DFT results

Crystal, Space group, System, Functional, Remark, Calculated energy band gap [eV]
tetragonal YLuSb, "P4/nmm, #129", cell parameters taken from YScSb, v2-sregTM, -, 0.00
orthorhombic ordered LaCuAl0.5Ga2.5, "Amm2, #38", +2.4% [001] uniaxial strain, DFT-HSE06, -, 0.00
ZrAgZn, P-62m, +2.4% shear strain between [0001] and [1-100], DFT-PBEsol, -, 0.00
tetragonal Cs2SnCl3Br, "I4mm, #107", -, DD-PBE0, "doubtful: differences from other cells or methods may come from unequal k-meshes, smearings or other settings", 3.01
monoclinic InGa5Te3Se3, "Cm, #8", -, HSE06+D3(BJ), -, 1.69
tetragonal Pd3Zn2In, "P4/mmm, #123", -3.6% [100] uniaxial strain, DFT-r2SCAN, -, 0.00
tetragonal Bi8O8Te3S, "P4/mmm, #123", shear strain of +4.5% between the [110] and [001] directions, DFT-HSE06, -, 0.30
monoclinic Ca2ScRuO6, "C2/m, #12", -, DFT-HSE06, -, 1.97
monoclinic BaCaGeS4, "P2_1/m, #11", -3% [100] uniaxial strain, GW (G₀W₀@r²SCAN), -, 4.26
monoclinic Rb2PuO2Cl4, "C2/m, #12", +1.6% equibiaxial strain in (001), r²SCANh, -, 2.54
CsInBiH, P3m1, -, sX-LDA, doubtful: the gap is so narrow that the bands may be crossed or inverted, 0.12
trigonal W2RuPt2Si4, "P3m1, #156", -, DFT-PBEsol, -, 0.00